{"compound": "KNaTiF6", "space_group": "P312", "system": "+3% biaxial strain in the (10-10) plane, other dimensions held", "method": "PET-OMat-S (machine-learned potential)", "energy relative to the unstrained cell [meV/atom]": 4.381, "mean in-plane stress, positive in tension [GPa]": 1.263}
{"compound": "CaMgGa2Al", "space_group": "I-4m2", "method": "r2SCAN", "theoretical band gap [eV]": 0.00}
{"compound": "BaCaAgAu2", "space_group": "I-4m2", "method": "PBEsol", "density of states within about 0.2 eV of the Fermi level [states/eV per atom]": 0.466, "Drude plasma energy (mean over directions) [eV]": 4.099, "Drude plasma energy (in the basal plane) [eV]": 3.569, "Drude plasma energy (along c) [eV]": 4.992, "resistivity times mean free path, ρλ (mean over directions) [10⁻¹⁶ Ω m²]": 19.85, "resistivity times mean free path, ρλ (in the basal plane) [10⁻¹⁶ Ω m²]": 25.36}
{"compound": "P2S3", "space_group": "P21/c", "method": "LDA", "volume [Å³ per atom]": 20.0}